When the initial uptake of tris(acetylacetonato)ruthenium with no inhibitor on amorphous MoO3 with 4.1 OH per nm² (a model of molybdenum's native oxide) versus amorphous Si3N4 with 4.3 NH2 and 4.3 NH per nm² (10 Pa precursor partial pressure) is calculated with transition-state theory on rev-vdW-DF2//r2SCAN+rVV10 (no better than guessing on published processes) (remark: this method missed its lab check on sticking probabilities; first steps on ideal surfaces, not a film's selectivity; one patch of a glass that a learned potential made; the slab has a lower form; this approach missed its lab check on selectivity; uptake on oxidised Mo is rough), the log10 of the uptake rate on oxidised Mo over that on Si3N4 at 250 °C is 9.6 and the log10 of the uptake rate on oxidised Mo over that on Si3N4 at 350 °C is 7.8.